* a-InGaZnO4 (cooling rate 270 K/ps), Zn atom (bonded to 5 O at 1.91 to 2.47 Å), quenched sample no. 1, free of defects: LAK on r2SCAN geometries (remark: such values missed their lab check; a learned potential made the glass) quadrupole coupling C_Q of ⁶⁷Zn 25.4 MHz
* amorphous InGaZnO_x (In/Ga/Zn molar ratio 1/1/4), Zn atom (bonded to 4 O; 3.17 Å from the defect) at an O vacancy holding one H (charge -1; as H on metal; the missing O was bonded to 4 Zn; nearest metals Zn at 1.1 Å, Zn at 1.6 Å, Zn at 2.2 Å, Zn at 3.2 Å and Zn at 3.3 Å): HSE06 on r2SCAN geometries (remark: such values missed their lab check; a learned potential made the glass; metals trap two of the electrons, and in HSE06 such forms are almost never as stable as charge +1; includes a lasting rearrangement of the glass) quadrupole coupling C_Q of ⁶⁷Zn 36.1 MHz
* amorphous InGaZnO_x (In/Ga/Zn molar ratio 4/1/1), Zn atom (bonded to 5 O at 2.01 to 2.18 Å), quenched sample no. 2, free of defects: LAK on r2SCAN geometries (remark: such values missed their lab check; a learned potential made the glass) quadrupole coupling C_Q of ⁶⁷Zn 27.3 MHz
* amorphous InGaZnO_x (In/Ga/Zn molar ratio 1/3/6), Zn atom (bonded to 4 O; 3.75 Å from the defect) at an O vacancy holding two H (charge +2; as one H on metal and a hydroxyl; the missing O was bonded to 1 Ga and 3 Zn; nearest metals Ga at 1.7 Å, Zn at 2.0 Å, Zn at 2.1 Å, Zn at 2.4 Å and Ga at 3.3 Å): r2SCAN (remark: such values missed their lab check; a learned potential made the glass; includes a lasting rearrangement of the glass) quadrupole coupling C_Q of ⁶⁷Zn 25.7 MHz, field-gradient asymmetry η 0.66
* a-In-Zn-O (cation ratio In:Zn = 1:1), Zn atom (neighbours O at 1.85, 1.87 and 1.97 Å; nearest metal Zn at 2.98 Å; 2.33 Å from the defect) at an O vacancy (charge +2; the missing O was bonded to 2 In and 2 Zn; nearest metals Zn at 2.3 Å, In at 2.5 Å, In at 2.7 Å, Zn at 3.1 Å and Zn at 3.2 Å): r2SCAN (remark: such values missed their lab check; a learned potential made the glass) quadrupole coupling C_Q of ⁶⁷Zn 54.2 MHz, field-gradient asymmetry η 0.50
* amorphous Ga-Zn oxide (Ga:Zn = 1:2), Zn atom (bonded to 4 O at 1.92 to 2.08 Å), defect-free, quenched sample 1: r2SCAN with semicore states (remark: such values missed their lab check; a learned potential made the glass) quadrupole coupling C_Q of ⁶⁷Zn 23.5 MHz
* amorphous InGaZnO_x (In/Ga/Zn molar ratio 2/1/1), Zn atom (bonded to 4 O; 2.33 Å from the defect) at interstitial H (charge -1; as a hydroxyl; nearest metals Zn at 2.3 Å, In at 2.6 Å, In at 2.7 Å, In at 3.0 Å and In at 3.0 Å): r2SCAN (remark: such values missed their lab check; a learned potential made the glass; it may ionize in a larger cell; metals trap two of the electrons, and in HSE06 such forms are almost never as stable as charge +1) quadrupole coupling C_Q of ⁶⁷Zn -13.5 MHz, field-gradient asymmetry η 0.80
* a-In-Zn-O (cation ratio In:Zn = 1:3), Zn atom (bonded to 4 O; 2.52 Å from the defect) at an O vacancy holding one H (charge +1; as H on metal; the missing O was bonded to 4 Zn; nearest metals Zn at 1.7 Å, Zn at 2.0 Å, Zn at 2.4 Å, Zn at 2.6 Å and Zn at 3.4 Å): HSE06 on r2SCAN geometries (remark: such values missed their lab check; a learned potential made the glass; includes a lasting rearrangement of the glass) quadrupole coupling C_Q of ⁶⁷Zn 25.3 MHz
* amorphous InGaZnO_x (In/Ga/Zn molar ratio 1/1/2), Zn atom (bonded to 4 O; 3.88 Å from the defect) at an O vacancy holding one H (charge -1; as H on metal; the missing O was bonded to 1 Ga and 2 Zn; nearest metals Zn at 1.6 Å, Zn at 1.9 Å, Ga at 2.0 Å, Zn at 2.9 Å and Ga at 3.3 Å): r2SCAN (remark: such values missed their lab check; a learned potential made the glass; it may ionize in a larger cell; metals trap two of the electrons, and in HSE06 such forms are almost never as stable as charge +1) quadrupole coupling C_Q of ⁶⁷Zn -12.9 MHz, field-gradient asymmetry η 0.75
* amorphous Ga-Zn oxide (Ga:Zn = 1:5), Zn atom (bonded to 3 O; to 4 O without the defect; 2.79 Å from the defect) at an O vacancy holding two H (charge 0; as two H on metals; the missing O was bonded to 4 Zn; nearest metals Zn at 1.7 Å, Zn at 1.8 Å, Zn at 2.8 Å, Zn at 2.9 Å and Zn at 3.7 Å): HSE06 on r2SCAN geometries (remark: such values missed their lab check; a learned potential made the glass) quadrupole coupling C_Q of ⁶⁷Zn 57.0 MHz
* a-In-Zn-O (cation ratio In:Zn = 1:2), Zn atom (bonded to 4 O at 1.94 to 2.03 Å) (the higher in coupling of 2 such), quenched sample no. 2, free of defects: LAK on r2SCAN geometries (remark: such values missed their lab check; a learned potential made the glass) quadrupole coupling C_Q of ⁶⁷Zn 12.0 MHz
* amorphous InGaZnO_x (In/Ga/Zn molar ratio 1/2/1), Zn atom (bonded to 4 O; 3.43 Å from the defect) at interstitial H (charge +1; as a hydroxyl; nearest metals Ga at 2.5 Å, Ga at 2.5 Å, In at 2.6 Å, Ga at 2.9 Å and Ga at 3.3 Å): LAK on r2SCAN geometries (remark: such values missed their lab check; a learned potential made the glass) quadrupole coupling C_Q of ⁶⁷Zn 20.2 MHz
* amorphous InGaZnO_x (In/Ga/Zn molar ratio 3/1/2), Zn atom (bonded to 5 O; to 4 O without the defect; 2.20 Å from the defect) at interstitial H (charge -1; as a hydroxyl; nearest metals Zn at 2.2 Å, In at 2.5 Å, In at 2.7 Å, Ga at 3.3 Å and Ga at 3.3 Å): HSE06 on r2SCAN geometries (remark: such values missed their lab check; a learned potential made the glass; the structure isn't a minimum in HSE06; it may ionize in a larger cell; metals trap two of the electrons, and in HSE06 such forms are almost never as stable as charge +1; includes a lasting rearrangement of the glass) quadrupole coupling C_Q of ⁶⁷Zn 15.9 MHz
* amorphous InGaZnO_x (In/Ga/Zn molar ratio 5/1/3), Zn atom (bonded to 4 O; 3.20 Å from the defect) at an O vacancy (charge +2; the missing O was bonded to 3 In and 1 Zn; nearest metals Zn at 2.1 Å, In at 2.5 Å, In at 2.8 Å, In at 2.9 Å and Zn at 3.2 Å): r2SCAN (remark: such values missed their lab check; a learned potential made the glass; includes a lasting rearrangement of the glass) quadrupole coupling C_Q of ⁶⁷Zn -7.9 MHz, field-gradient asymmetry η 0.77
* amorphous InGaZnO_x (In/Ga/Zn molar ratio 1/3/2), Zn atom (bonded to 4 O; 3.69 Å from the defect) at an O vacancy (charge 0; the missing O was bonded to 1 Ga and 3 Zn; nearest metals Zn at 1.4 Å, Ga at 1.6 Å, Zn at 2.0 Å, Zn at 2.0 Å and Ga at 3.1 Å): LAK on r2SCAN geometries (remark: such values missed their lab check; a learned potential made the glass) quadrupole coupling C_Q of ⁶⁷Zn -19.8 MHz
* amorphous In-Ga-Zn oxide (In:Ga:Zn = 3:1:1), Zn atom (bonded to 4 O; 3.49 Å from the defect) at an O vacancy (charge +2; the missing O was bonded to 3 In; nearest metals In at 2.1 Å, In at 2.2 Å, In at 2.3 Å, In at 3.2 Å and In at 3.3 Å): HSE06 on r2SCAN geometries (remark: such values missed their lab check; a learned potential made the glass) quadrupole coupling C_Q of ⁶⁷Zn 25.2 MHz
* amorphous In-Zn oxide (In:Zn = 5:1), Zn atom (bonded to 4 O; 3.36 Å from the defect) at an O vacancy holding two H (charge +2; as one H on metal and a hydroxyl; the missing O was bonded to 3 In; nearest metals In at 2.1 Å, In at 2.1 Å, In at 2.3 Å, In at 3.4 Å and In at 3.6 Å): LAK on r2SCAN geometries (remark: such values missed their lab check; a learned potential made the glass; includes a lasting rearrangement of the glass) quadrupole coupling C_Q of ⁶⁷Zn 13.2 MHz
* amorphous In-Ga-Zn oxide (In:Ga:Zn = 5:1:6), Zn atom (with a share of the trapped electrons; neighbours O at 1.97, 2.04 and 2.05 Å; nearest metal In at 2.73 Å; 5.01 Å from the defect) at interstitial H (charge -1; as a hydroxyl; nearest metals Zn at 2.3 Å, In at 2.6 Å, In at 2.8 Å, Zn at 2.9 Å and In at 2.9 Å): HSE06 on r2SCAN geometries (remark: such values missed their lab check; a learned potential made the glass; it may ionize in a larger cell; metals trap two of the electrons, and in HSE06 such forms are almost never as stable as charge +1; the sign means little, as η is near 1) quadrupole coupling C_Q of ⁶⁷Zn -10.4 MHz, field-gradient asymmetry η 0.91
* amorphous InGaZnO_x (In/Ga/Zn molar ratio 2/2/1), Zn atom (bonded to 5 O at 1.99 to 2.14 Å), quenched sample no. 5, free of defects: r2SCAN (remark: such values missed their lab check; a learned potential made the glass) quadrupole coupling C_Q of ⁶⁷Zn -11.7 MHz, field-gradient asymmetry η 0.54
* a-Ga-Zn-O (cation ratio Ga:Zn = 2:1), Zn atom (bonded to 4 O; 3.25 Å from the defect) at interstitial H (charge +1; as a hydroxyl; nearest metals Ga at 2.4 Å, Ga at 2.5 Å, Zn at 2.8 Å, Zn at 2.9 Å and Zn at 3.3 Å): r2SCAN (remark: such values missed their lab check; a learned potential made the glass; includes a lasting rearrangement of the glass) quadrupole coupling C_Q of ⁶⁷Zn -9.9 MHz, field-gradient asymmetry η 0.81
* amorphous Ga-Zn oxide (Ga:Zn = 5:1), Zn atom (bonded to 4 O; 3.59 Å from the defect) at an O vacancy (charge +2; the missing O was bonded to 3 Ga; nearest metals Ga at 2.3 Å, Ga at 2.3 Å, Ga at 2.6 Å, Ga at 2.8 Å and Ga at 3.5 Å): r2SCAN (remark: such values missed their lab check; a learned potential made the glass; the sign means little, as η is near 1) quadrupole coupling C_Q of ⁶⁷Zn 36.5 MHz, field-gradient asymmetry η 0.91